With SevenNet-l3i5 (machine-learned potential), we obtain for In$_2$ScGa$_2$AlN$_6$ (Cm) a shear modulus (Hill average) of 61.12 GPa, a Young's modulus (Hill average) of 161.2 GPa, a highest zone-centre vibration of the computed cell of 663.7 cm⁻¹ and an energy of mixing from In2Ga3AlN6 and In2Sc3AlN6 in the Cm structure of 17.07 meV/atom. With DFT (PBEsol), we obtain for InAl$_2$P$_2$As (Imm2) (remark: without LO-TO splitting) a highest zone-center phonon frequency of 429 cm-1. With PBE+D3(BJ), we obtain for YBr3 (C2/m) a mean spacing of the layers of 6.371 Å. Calculations on I substituting for Se in Mn2SSe (R-3m) (1 in 7) with DFT (PBEsol) yield a substitution energy of 0.82 eV.